r2SCAN+rVV10 predicts that the etch step (*N)(*O)2SiF + HCl(g) → (*N)(*O)SiClF + *OH (HCl breaking the Si-O back bond) on amorphous Si2N2O with 1.7 NH2, 3.4 OH and 3.4 NH per nm² (at the Si that starts bonded to F at 1.59, O at 1.62, O at 1.62 and N at 1.70 Å, whose 1.62 Å bond breaks, 1.18 nm² cell) (remark: one patch of a glass that a learned potential made; one site of one small amorphous model; the surface is metastable, as it has a lower form) has a Si-Cl distance at the transition state (a bond that the reaction forms) of 2.80 Å, a O-H distance at the transition state (a bond that the reaction forms) of 1.05 Å, a scissile Cl–H bond length in the transition structure of 1.85 Å and a scissile Si–O bond length in the transition structure of 1.74 Å.
r2SCAN+rVV10 gives the etch step (*O)SiF3 + HCl(g) → *OH + SiClF3(g) (HCl breaking the last Si-O back bond; once the site has reacted with 2 HF) on a-SiO$_{2}$ (1.4 free OH nm⁻²) (surface Si with pre-reaction bonds to F of 1.56, 1.57 and 1.58 Å and to O of 1.59 Å, of which the 1.59 Å one breaks, lateral cell area 1.45 nm²) (remark: one patch of a glass that a learned potential made; one site of one small amorphous model; the surface is metastable, as it has a lower form) a Si-Cl distance at the transition state (a bond that the reaction forms) of 2.56 Å, a O-H distance at the transition state (a bond that the reaction forms) of 1.07 Å, a scissile Cl–H bond length in the transition structure of 1.74 Å, a scissile Si–O bond length in the transition structure of 1.73 Å and a lower limit of the transition-state imaginary vibrational frequency of 219 cm-1.